Simulation summary

a-Si3N4 with 4.3 NH2/nm² and 4.3 NH/nm², reaction N-H* + Ru(tmm)(CO)3 → N-Ru(CO)3(tmm·H)* (Ru(tmm)(CO)3 = tricarbonyl(trimethylenemethane)ruthenium) at a full inhibitor layer of benzotriazole (bound by benzotriazole + NH2* → C6H4N3* + NH3; 3.4 per nm²), less one molecule per cell,, surface cell area 1.16 nm² by HSE06-D3(BJ)//r2SCAN+rVV10 (remark: not checked against measurements; its edge-sharing tetrahedra may be unusually reactive; one patch of a glass that a learned potential made; the slab has a lower form) => energy of the adsorbed products relative to the separated reactants 0.50 eV
surface reaction BHF_ads → BF_ads + H_ads on single-crystal Ir(211) by r2SCAN+rVV10//rev-vdW-DF2 (remark: not checked against measurements) => reaction energy E_rxn, non-interacting separate adsorbates -1.85 eV
germanium (100)-(2×1) with a single bromine on each dimer atom, etch step (*Ge)2(*GeBr)GeBr → the surface without it + GeBr2(g) (GeBr2 leaving, with its neighbour's Br), 1.28 nm² supercell by HSE06-D3(BJ)//r2SCAN+rVV10 (remark: not checked against measurements; for the first to leave a perfect terrace) => ΔE_rxn (to adsorbed products) 3.05 eV
reaction NiCp(NO)* → Ni(Cp)* + NO* on Ni/Si-terminated NiSi(111) by rev-vdW-DF2 (remark: this method puts whole depositions too far uphill) => reaction energy E_rxn, non-interacting separate adsorbates -0.96 eV
reaction Ti(CH3)2(Cp)* → Ti(CH3)2* + (Cp)* on Si-terminated C54-TiSi2(111) by RPBE//rev-vdW-DF2 (remark: this method puts whole depositions too far uphill; the surface itself rearranges) => reaction energy E_rxn, non-interacting separate adsorbates 0.41 eV
surface reaction N(CH3)3* + O* ⟶ CH3N(CH2)CH3* + OH* on the Mo(110) slab by rev-vdW-DF2 (remark: not checked against measurements) => reaction energy E_rxn, non-interacting separate adsorbates 0.37 eV
the reaction Ni(tmeda)Cl* → Ni(tmeda)* + Cl* on Al/Ni-terminated NiAl(110), tmeda: tetramethylethylenediamine by r2SCAN+rVV10//rev-vdW-DF2 (remark: this method puts whole depositions too far uphill) => reaction energy E_rxn, non-interacting separate adsorbates 0.08 eV
Pt(111), with a quarter layer of O in fcc hollows (2×2), reaction Ru(dmbd)(CO)3 → Ru(dmbd)(CO)2* + CO* (dissociative adsorption; dmbd = 2,3-dimethylbutadiene), 1.07 nm² supercell by RPBE//r2SCAN+rVV10 (remark: not checked against measurements; its electronic state is in doubt) => product energy referenced to the separated reactants, at the energetically preferred site found -0.17 eV
NCCN* dissociation to 2 CN* on Rh(111) by rev-vdW-DF2 (remark: not checked against measurements) => reaction energy E_rxn, non-interacting separate adsorbates -0.64 eV
the reaction CH2OH* → HCHO* + H* on Si-terminated TaSi2(10-12) by rev-vdW-DF2 (remark: not checked against measurements; the surface itself rearranges) => reaction energy E_rxn, non-interacting separate adsorbates -0.61 eV
amorphous HfO2 with 6.7 OH/nm², reaction OH* + PhCOOH → C7H5O2* + H2O (PhCOOH = benzoic acid), surface cell area 1.19 nm² by HSE06-D3(BJ)//r2SCAN+rVV10 (remark: not checked against measurements; one patch of a glass that a learned potential made) => energy of the adsorbed products relative to the separated reactants -1.71 eV, overall energy change from isolated reactants to isolated products (with annealing of the surface) -0.68 eV
Si(110), with one H on each top Si atom, etch step (*Si)(*SiH)SiCl2 → the surface without it + SiCl2(g) (SiCl2 leaving; once the site has reacted with 1 HCl), 1.25 nm² cell by HSE06-D3(BJ)//r2SCAN+rVV10 with a ωB97M-V cluster correction (remark: r2SCAN+rVV10 missed its lab check on desorption) => reaction energy (products separated) 1.38 eV, energy required to desorb the volatile reaction product 0.38 eV
amorphous carbon-doped silicon oxide (SiCOH) with a methyl/Si molar ratio of two thirds (represented by Si27C18O45H54), reaction Si-CH3 + HCl → Si-Cl + CH4 of one molecule with one Si-CH3 bond, lowest value found among bonds of this type by rev-vdW-DF2 on r2SCAN+rVV10 geometries (remark: the same calculation in r2SCAN+rVV10 missed its lab check on reaction energies; the glass is a bond-switching model) => reaction energy (relative to the gas-phase molecule and pristine glass, by-product in the gas phase, negative if exothermic) -1.06 eV
splitting of surface-bound CuI into adsorbed copper and iodine atoms on Al-terminated CuAl2(001) in the θ phase by optB88-vdW//rev-vdW-DF2 (remark: this method puts whole depositions too far uphill; the surface itself rearranges) => reaction energy E_rxn, non-interacting separate adsorbates 0.21 eV
the reaction Al(C2H5)3Br* → Al(C2H5)2Br* + C2H5* on Al-terminated γ-TiAl(110) by rev-vdW-DF2 (remark: this method puts whole depositions too far uphill) => reaction energy E_rxn, non-interacting separate adsorbates -0.47 eV
bare TiN(100), reaction Ru(EtCp)2 → C14H17Ru* + H* (by C-H scission, on the surface's metal atoms; Ru(EtCp)2 = bis(ethylcyclopentadienyl)ruthenium) at a full inhibitor layer of ethanol (bound by EtOH → C2H5O* + ½ H2; 6.7 per nm²), 1.78 nm² cell by rev-vdW-DF2//r2SCAN+rVV10 (remark: not checked against measurements; other bonds change too) => energy of the adsorbed products relative to the separated reactants 2.02 eV
surface reaction (CH3)2NNH2_ads → CH3N(CH2)NH2_ads + H_ads on single-crystal Ru(0001) by RPBE//rev-vdW-DF2 (remark: not checked against measurements) => reaction energy E_rxn, non-interacting separate adsorbates -0.31 eV
scission of chemisorbed Mo(CO) into adsorbed Mo and adsorbed CO on tetragonal MoSi2(112) terminated by Si by r2SCAN+rVV10//rev-vdW-DF2 (remark: this method puts whole depositions too far uphill) => reaction energy E_rxn, non-interacting separate adsorbates 1.37 eV
*Ru(C2H4)Cl3 → *RuCl3 + *C2H4 on the Al-terminated (100) facet of RuAl by r2SCAN+rVV10//rev-vdW-DF2 (remark: this method puts whole depositions too far uphill; the program warned about an electronic state; a bond is so stretched that an adsorbate may be little more than its pieces) => reaction energy E_rxn, non-interacting separate adsorbates 1.26 eV
SiH2OC(CH3)(CHC(CH3)(O))(ads) → SiHOC(CH3)(CHC(CH3)(O))(ads) + H(ads) on Co(0001) by optB88-vdW//rev-vdW-DF2 (remark: not checked against measurements) => reaction energy E_rxn, non-interacting separate adsorbates -0.16 eV
reaction Al(CH3CH(CH2)CH3)F2* → AlF2* + CH3CH(CH2)CH3* on Al/Ir-terminated IrAl(110) by rev-vdW-DF2 (remark: this method puts whole depositions too far uphill) => reaction energy E_rxn, non-interacting separate adsorbates -0.18 eV
α-AlF3(01-12) with one extra AlF3 formula unit, ligand transfer F* + BCl3 → Cl* + BFCl2, which hands Cl to the added Al atom (originally bonded to 5 F; already with 2 Cl in place of as many F), 1.92 nm² supercell by rev-vdW-DF2//r2SCAN+rVV10 (remark: not checked against measurements; other bonds change too; the product has a lower form) => ΔE_rxn (separated reactants → separated products) 0.30 eV, desorption energy of the gaseous reaction product 0.16 eV
hydrogen-terminated AlN(0001) surface, reaction Mg(C5H5)2(g) + H* → MgC5H5* + C5H6(g) (exchange with a surface group; the molecule's C atom bonds to the surface group's H atom, and the rest of the molecule stays on the surface) at a surface Al atom, 0.75 ML H coverage, 1.00 nm² surface cell by rev-vdW-DF2//r2SCAN+rVV10 (remark: not checked against measurements; the product isn't quite the equation's) => E(adsorbed products) − E(separated reactants), before desorption -2.44 eV
fluorine-terminated (0001) surface of α-quartz SiO2 (9.7 F atoms per nm²), etch step (*O)SiF3 + HF(g) + HF(g) → *OH + HF(g) + SiF4(g) (HF breaking the last Si-O back bond, with a second HF as the proton's relay; once the site has reacted with 1 HF), cell area 1.44 nm² by HSE06-D3(BJ)//r2SCAN+rVV10 with a CCSD(T) cluster correction (remark: not checked against measurements) => ΔE (separated reactants → separated products) -0.09 eV, reaction energy ΔEr (free reactants to adsorbed products, desorption excluded) -0.83 eV, total desorption energy of the two gaseous products 0.73 eV